Within transition-state theory on r2SCAN+rVV10, the reaction SiH2Cl2 → SiH2Cl* + Cl* (dissociative adsorption) on clean anatase TiO2(101) (lateral cell size 1.16 nm²) (remark: this method missed its lab check on barriers; other bonds change too) is found to have a lg(r/s⁻¹) per vacant site for reaction from the gas phase at 300 °C and 1 Torr of 4.3, a lg(r/s⁻¹) per vacant site for reaction from the gas phase at 400 °C and 1 Torr of 3.8, a base-10 log of the elementary-step rate constant, in s⁻¹, from the adsorbed initial state at 100 °C of 8.1, a base-10 log of the elementary-step rate constant, in s⁻¹, from the adsorbed initial state at 200 °C of 9.0, a base-10 log of the elementary-step rate constant, in s⁻¹, from the adsorbed initial state at 300 °C of 9.6 and a base-10 log of the elementary-step rate constant, in s⁻¹, from the adsorbed initial state at 400 °C of 10.0. The reaction Ge-O-H* + ZnEt2 → Ge-O-ZnEt* + C2H6 (next cycle's ligand exchange; following O-H* + GeCl4 → O-GeCl3* + HCl and then O-GeCl3* + H2O → O-GeCl2(OH)* + HCl and then O-GeCl2(OH)* + H2O → O-GeCl(OH)2* + HCl and then O-GeCl(OH)2* + H2O → O-Ge(OH)3* + HCl; the grafted Ge is bonded to one O of the surface) on α-cristobalite SiO2(101) surface with 4.9 single silanol groups/nm² (lateral cell size 1.63 nm²) was studied in transition-state theory on rev-vdW-DF2//r2SCAN+rVV10 (remark: r2SCAN+rVV10 missed its lab check on barriers), where its lg(r/s⁻¹) per vacant site for reaction from the gas phase at 100 °C and 1 Torr equals -2.1, its lg(r/s⁻¹) per vacant site for reaction from the gas phase at 200 °C and 1 Torr equals -1.6, its lg(r/s⁻¹) per vacant site for reaction from the gas phase at 300 °C and 1 Torr equals -1.2, its lg(r/s⁻¹) per vacant site for reaction from the gas phase at 400 °C and 1 Torr equals -0.9, its base-10 log of the elementary-step rate constant, in s⁻¹, from the adsorbed initial state at 100 °C equals 2.4 and its base-10 log of the elementary-step rate constant, in s⁻¹, from the adsorbed initial state at 200 °C equals 4.5. Within transition-state theory on ωB97M-V//r2SCAN+rVV10 with a CCSD(T) cluster correction, the etch step H(g) → H (on its neighbour C), with the surface's C-C parted (the first reaction of H• near the C-C back bond of (*C)2(*CF)CF) on dimerized diamond(100)-(2×1) surface with a full monolayer of F, one per dimer atom (A = 1.01 nm² per surface cell) (remark: this method missed its lab check on barriers; a higher saddle may lie on the way; another bond may react more easily; semilocal DFT tends to lower or remove radicals' barriers) is found to have a lg(r/s⁻¹) per free surface site at 25 °C, starting from the gas at a pressure of 1 Torr of -25.1, a lg(r/s⁻¹) per free surface site at 250 °C, starting from the gas at a pressure of 1 Torr of -12.3 and a lg(r/s⁻¹) per free surface site at 600 °C, starting from the gas at a pressure of 1 Torr of -5.5. The reaction SiH4(g) + Cl* → SiH3* + HCl(g) (exchange with a surface group; the two bonds swap partners) at a surface Ge atom on Ge(110)-Cl surface (lateral cell area of 1.36 nm²) was studied in transition-state theory on ωB97M-V//r2SCAN+rVV10 with a CCSD(T) cluster correction (remark: not checked against measurements; includes the strain of a crowded layer), where its log rate (base 10, s⁻¹ per free site) with the gas at 1 Torr as the initial state, at 300 °C equals -20.5, its log rate (base 10, s⁻¹ per free site) with the gas at 1 Torr as the initial state, at 400 °C equals -17.0, its log rate (base 10, s⁻¹ per free site) with the gas at 1 Torr as the initial state, at 500 °C equals -14.4, its log10[k(300 °C)/s⁻¹], starting from the adsorbed state equals -13.9 and its log10[k(400 °C)/s⁻¹], starting from the adsorbed state equals -10.3. Within transition-state theory on HSE06-D3(BJ)//r2SCAN+rVV10, the reaction C2H4(g) → C2H4* (addition to dangling bonds; one C atom bonds to each site) at two top atoms that face each other across a trough (bare Si and bare Si) on otherwise H-terminated Si(110) (lateral cell area of 1.25 nm²) (remark: r2SCAN+rVV10 missed its lab check on barriers; the saddle may be that of another motion) is found to have a log rate (base 10, s⁻¹ per free site) with the gas at 1 Torr as the initial state, at 400 °C of 4.8, a log rate (base 10, s⁻¹ per free site) with the gas at 1 Torr as the initial state, at 600 °C of 4.3, a log rate (base 10, s⁻¹ per free site) with the gas at 1 Torr as the initial state, at 800 °C of 4.0, a log rate (base 10, s⁻¹ per free site) with the gas at 1 Torr as the initial state, at 1000 °C of 3.8, a log10[k(400 °C)/s⁻¹], starting from the adsorbed state of 9.5 and a log10[k(600 °C)/s⁻¹], starting from the adsorbed state of 10.1. The reaction BCl3(g) + H* → BCl2* + HCl(g) (exchange with a surface group; the two bonds swap partners) at a surface Sn atom next to Ge on H-covered Ge(001)-2×1 (lateral cell area of 2.56 nm²) was studied in transition-state theory on HSE06-D3(BJ)//r2SCAN+rVV10 (remark: not checked against measurements), where its log rate (base 10, s⁻¹ per free site) with the gas at 1 Torr as the initial state, at 300 °C equals -6.6, its log rate (base 10, s⁻¹ per free site) with the gas at 1 Torr as the initial state, at 400 °C equals -5.2, its log rate (base 10, s⁻¹ per free site) with the gas at 1 Torr as the initial state, at 500 °C equals -4.2, its log10[k(300 °C)/s⁻¹], starting from the adsorbed state equals 0.6, its log10[k(400 °C)/s⁻¹], starting from the adsorbed state equals 2.5 and its log10[k(500 °C)/s⁻¹], starting from the adsorbed state equals 4.0. The reaction N-H* + SiH2Cl2 → N-SiH2Cl* + HCl (first ligand exchange) on NH-terminated TiN(111) with NH at every N site of the next layer (lateral cell area of 0.93 nm²) was studied in transition-state theory on r2SCAN+rVV10 (remark: this method missed its lab check on barriers), where its log rate (base 10, s⁻¹ per free site) with the gas at 1 Torr as the initial state, at 100 °C equals -1.8, its log rate (base 10, s⁻¹ per free site) with the gas at 1 Torr as the initial state, at 200 °C equals -1.2, its log rate (base 10, s⁻¹ per free site) with the gas at 1 Torr as the initial state, at 300 °C equals -0.8, its log rate (base 10, s⁻¹ per free site) with the gas at 1 Torr as the initial state, at 400 °C equals -0.5, its log10[k(100 °C)/s⁻¹], starting from the adsorbed state equals 4.9 and its log10[k(200 °C)/s⁻¹], starting from the adsorbed state equals 6.3. Within transition-state theory on RPBE//r2SCAN+rVV10, the reaction N-AlMe(OiPr)* + N2H4 → N-Al(OiPr)(NHNH2)* + CH4 (co-reactant's ligand exchange; following N-H* + AlMe2(OiPr) → N-AlMe(OiPr)* + CH4; the grafted Al is bonded to one N and two NH2 of the surface) on (0001)-oriented beta-Si3N4 with surface concentrations of 6.0 NH2/nm2 and 6.0 NH/nm2 (lateral cell size 1.50 nm²) (remark: r2SCAN+rVV10 missed its lab check on barriers; a lower path may exist) is found to have a lg(r/s⁻¹) per vacant site for reaction from the gas phase at 100 °C and 1 Torr of -7.4, a lg(r/s⁻¹) per vacant site for reaction from the gas phase at 200 °C and 1 Torr of -5.2, a lg(r/s⁻¹) per vacant site for reaction from the gas phase at 300 °C and 1 Torr of -3.7 and a lg(r/s⁻¹) per vacant site for reaction from the gas phase at 400 °C and 1 Torr of -2.6.